Simulation summary

bare β-Si3N4(0001), surface N atom (bonded to 2 Si, and to Hf of the adsorbate; 0.2 Å below the adsorbate-free surface's top heavy atom; one of 3 alike) beside intact adsorbed Hf(NMe2)4, coverage 0.67 per nm² by r²SCAN+rVV10 (remark: the surface is metastable, as it has a lower form; partly dissociated, with a bond stretched by over 18%) -> shortest bond length N-Si 1.69 Å, longest bond length N-Si 1.73 Å, bond length N-Hf (to the adsorbate) 2.34 Å